Calculated properties

SOGGA gives AgSbTe2 (space group Amm2) a B<sub>0</sub> of 66 GPa. Measurements on AgSbTe2 (Fm-3m) find a bulk modulus of 45 GPa.
MACE-MPA-0 (machine-learned potential) predicts that orthorhombic BaLaNO (space group Pca2<sub>1</sub>) (remark: doubtful: it relaxed to a cell whose proportions differ from the given one's by over 8%) has a B<sub>0</sub> of 65 GPa.